Simulation summary

crystal  space group  system  method  remark  result  experimental value
TiV2C3  P-3m1  -  PBEsol  -  magnetization M 0.00 μ_B/atom  -
Sr2VWO6  P4/mmm  -  r2SCAN, for the best-conducting or the mean polarisation  above a zero of ε1 at 0.93 eV that is too damped to count  lowest plasmon energy for the most conductive or the average polarisation 2.11 eV  -
ordered InAs0.25P0.75  I-42m  (104) surface plane  r2SCAN+rVV10  -  ionization energy 5.33 eV  -
Pa2Ni2In  P4/mbm  -  r2SCAN  -  magnetization M 0.00 μ_B/atom  -
CsYFe4As4  P4/mmm  -  r2SCAN  -  max. atomic moment 2.73 Bohr magnetons; saturation magnetic polarisation Js 0.00 T; magnitude of the spin polarization at the Fermi level 0.00 %; energetic preference for ferromagnetism over the lowest-lying alternative ordering -94 meV per magnetic atom  -
Sc2Pt2GeTe  I-42d  -  r2SCAN  -  volume 20.6 Å³/atom  -
Ga2OF4  Cc  (111) surface  PBEsol  -  surface energy 0.69 J/m2  -
AuCu3-type LaSn3  -  -  r2SCAN+rVV10  -  enthalpy of formation -0.61 eV atom⁻¹  formation enthalpy -253 kJ/mol (AuCu3 type, 298 K, calorimetry)
PtHg2  P4/mmm  -  PBEsol  -  magnetization M 0.00 μ_B/atom  -
ScSbSe3  R3m  -  r2SCAN+rVV10  -  bulk modulus B0 38 GPa  -
HfTa2Te2  I4mm  -  r2SCAN+rVV10  -  magnetization M 0.00 μ_B/atom  -
ordered MgSe0.5S0.5  P-4m2  -  r2SCAN+rVV10  -  magnetization M 0.00 μ_B/atom  -
TlNdSe2  R-3m  -  r2SCAN+rVV10  -  volume 30.5 Å³/atom  -
Ga4Ge3O12  C2/m  -  HSE06  -  calculated band gap Eg 3.96 eV  -
BaRuIrB2  I-4m2  -  r2SCAN  -  magnetization M 0.00 μ_B/atom  -
CuAlS2  Pmc21  carriers: electrons  PBEsol, with the gap widened to HSE06's  -  electronic dielectric constant with a scissor shift to the HSE06 band gap 5.6; static dielectric constant ε0 with a scissor correction to the HSE06 gap 7.6  -